Calculated properties

crystal  symmetry  functional  result
monoclinic barium pernitride (BaN₂)  C2/c  DFT-PBEsol  minimum optical phonon frequency ω_min at the Γ point (imaginary modes negative) 89.08 1/cm
orthorhombic Au₃TaSe₂Te₂  Cmm2  DFT-PBEsol  CBM effective mass 0.23 m₀